DFT results

transition-state theory on optB88-vdW//r2SCAN+rVV10 run on methyl-functionalized amorphous SiO₂ (model of SiOCH) with 2.8 Si-CH₃/nm² and 1.4 OH/nm², reaction C2F3O2* + H2 → CF3COOH + H* at a full inhibitor layer of CF3COOH (bound by CF3COOH + OH* → C2O2F3* + H2O; 0.7 per nm²), 1.45 nm² supercell, gas pressure 10 Pa (remark: r2SCAN+rVV10 missed its lab check on layers' densities and losses; one patch of a glass that a learned potential made; the slab may have a lower form) finished: log10 of the site-normalized net reaction rate in s⁻¹ at 150 °C, with competing channels neglected = -19.4, log10 of the site-normalized net reaction rate in s⁻¹ at 250 °C, with competing channels neglected = -15.3, log10 of the site-normalized net reaction rate in s⁻¹ at 350 °C, with competing channels neglected = -12.5, log10 of the site-normalized net reaction rate in s⁻¹ at 450 °C, with competing channels neglected = -10.5
transition-state theory on optB88-vdW//r2SCAN+rVV10 run on amorphous Al₂O₃ film surface with an areal OH density of 7.2/nm², reaction O-H* + SiH3(nBu) → O-SiH2(nBu)* + H2 (SiH3(nBu) = butylsilane), 1.11 nm² supercell, gas pressure 10 Pa (remark: r2SCAN+rVV10 missed its lab check on sticking probabilities; a higher saddle may lie on the way; includes a surface proton's move; one patch of a glass that a learned potential made; the slab has a lower form) finished: log10 of the site-normalized net reaction rate in s⁻¹ at 150 °C, with competing channels neglected = -3.4, log10 of the site-normalized net reaction rate in s⁻¹ at 250 °C, with competing channels neglected = -3.2, log10 of the site-normalized net reaction rate in s⁻¹ at 350 °C, with competing channels neglected = -3.1, log10 of the site-normalized net reaction rate in s⁻¹ at 450 °C, with competing channels neglected = -3.0
transition-state theory on ωB97M-V//r2SCAN+rVV10 run on amorphous Si3N4 with 4.3 NH2 and 4.3 NH per nm², reaction N-H* + HfCp2Me2 → N-Hf(C5H5)2Me* + CH4 (HfCp2Me2 = bis(cyclopentadienyl)dimethylhafnium) at a full inhibitor layer of acetylacetone (enol) (bound by Hacac + NH2* → C5H7O2* + NH3; 3.4 per nm²), 1.16 nm² cell, gas at 10 Pa (remark: not checked against measurements; from a constrained structure, not a true saddle; its edge-sharing tetrahedra may be unusually reactive; one patch of a glass that a learned potential made; the final products' energy is unknown; the slab has a lower form; with estimated vibrations) finished: log10 of the site-normalized net reaction rate in s⁻¹ at 150 °C, with competing channels neglected = -90.3, log10 of the site-normalized net reaction rate in s⁻¹ at 250 °C, with competing channels neglected = -73.6, log10 of the site-normalized net reaction rate in s⁻¹ at 350 °C, with competing channels neglected = -62.3